Simulation summary

Ac2NpSe6Tl3 (space group C2/m, monoclinic) was studied in r2SCAN+rVV10, where its formation energy equals -1.5 eV/atom. Within r2SCAN+U, Na2CaVCl6 (space group R3) is found to have a formation energy of -2.1 eV/atom. Ba2N2I (space group C2/c) was studied in r2SCAN+rVV10, where its formation energy equals -1.3 eV/atom. Ni2SnZr2 (space group P4/mbm, tetragonal) was studied in r2SCAN, where its formation energy equals -0.6 eV/atom.